Simulation summary

When a (111)-oriented surface of GaMo4Te4Se4 (space group F-43m) (Ga-terminated, with Se beneath, from the bulk band edges) is calculated with HSE, the ionisation energy is 5.87 eV.
When the (111) surface of BaCaFeF7 (space group P2/c) (ending in F over 3 F, from the bulk band edges) is calculated with HSE, the ionisation energy is 9.27 eV.
We ran HSE on a (001)-oriented surface of MnInAlSe4 (space group I-4) (terminated by half a layer of Al, with 2 Se beneath, from the bulk band edges) and found that its ionisation energy is 7.48 eV.
When the (110) surface of CuMg2InSe4 (space group Cm) (ending in Se over Mg, Se and In, from the bulk band edges) is calculated with HSE, the ionisation energy is 5.07 eV.
When a (001)-oriented surface of chalcopyrite BeSnAs2 (terminated by half a layer of As, with BeSn beneath, from the bulk band edges) is calculated with HSE, the ionisation energy is 5.38 eV.
We ran r²SCAN on a (100)-oriented surface of rutile-like CoC4N6 (terminated by N (out of 3 N), with half a layer of C, 2 N (out of 3 N) and Co beneath, from the bulk band edges) and found that its ionisation energy is 6.50 eV.
When the (110) surface of Ba2ZnBi2 (space group Ibam) (ending in Ba over Bi, from the bulk band edges) is calculated with r2SCAN+rVV10, the ionisation energy is 2.57 eV.
When the (01-12) surface of YIn(BO3)2 (space group R-3) (ending in half a plane of O over half a plane of B2O2, half a plane of O and YIn, from the bulk band edges) is calculated with r²SCAN, the ionisation energy is 7.92 eV.
We ran HSE on a (001)-oriented surface of CH3CoNa3O7P2 (space group P2_1/m) (terminated by 2 Na, with O beneath, from the bulk band edges) and found that its ionisation energy is 3.86 eV.
We ran r²SCAN on a (001)-oriented surface of β-MgMoO4 (space group C2/m) (terminated by O (out of MgO), with Mo beneath, from the bulk band edges) and found that its ionisation energy is 8.47 eV.
When a (11-1)-oriented surface of InNbO4 (space group P2/c) (O-terminated, with O and O beneath, from the bulk band edges) is calculated with r²SCAN, the ionisation energy is 7.65 eV.
We ran HSE on a (10-10)-oriented surface of CaAgSb (space group P6_3mc) (terminated by half a layer of Ca, with AgSb beneath, from the bulk band edges) and found that its ionisation energy is 2.06 eV.
We ran r2SCAN+rVV10 on a (10-14)-oriented surface of TlDyTe2 (space group R-3m) (Te-terminated, with TlDy beneath, from the bulk band edges) (remark: 4f levels left out) and found that its ionisation energy is 4.04 eV.
When the (20-1) surface of CaMg2F6 (space group C2/m) (ending in F over Mg, from the bulk band edges) is calculated with HSE, the ionisation energy is 10.28 eV.
When a (100)-oriented surface of half-Heusler TiIrSb (Ir-terminated, with TiSb beneath, from the bulk band edges) is calculated with HSE, the ionisation energy is 5.06 eV.
When a (110)-oriented surface of Ag2FeGeSe4 (space group Pmn2_1) (Fe-terminated, with Se beneath, from the bulk band edges) is calculated with HSE, the ionisation energy is 5.78 eV.
We ran HSE on the (10-12) surface of Ba3Hf2TiO9 (space group P-3m1) (ending in half a plane of O over Ba3Hf2TiO3, from the bulk band edges) and found that its ionisation energy is 7.05 eV.
We ran r²SCAN on a (110)-oriented surface of ordered ZnSe0.75S0.25 (space group P-43m) (Zn2Se2-terminated, with Zn2SeS beneath, from the bulk band edges) and found that its ionisation energy is 6.06 eV.
We ran r²SCAN on a (40-1)-oriented surface of MgNb3O8 (space group Cm) (terminated by 0.5 O (out of 2 O), with O beneath, from the bulk band edges) and found that its ionisation energy is 4.33 eV.
When a (011)-oriented surface of K2PdS2 (space group Immm) (K-terminated, with S beneath, from the bulk band edges) is calculated with HSE, the ionisation energy is 4.09 eV.
When a (101)-oriented surface of K2SnBr6 (space group P4/mnc) (Br-terminated, with KBr beneath, from the bulk band edges) is calculated with HSE, the ionisation energy is 7.25 eV.
When a (010)-oriented surface of YO(NO3) (space group Pcca) (O-terminated, with N beneath, from the bulk band edges) is calculated with HSE, the ionisation energy is 8.99 eV.
When a (01-1)-oriented surface of Cu3Cr4(PO4)6 (space group P-1) (O-terminated, with half a layer of O, Cu and PO2 beneath, from the bulk band edges) is calculated with HSE, the ionisation energy is 7.73 eV.
We ran HSE on a (01-12)-oriented surface of LaFeN2 (space group P3_121) (N-terminated, with N and FeN beneath, from the bulk band edges) and found that its ionisation energy is 4.85 eV.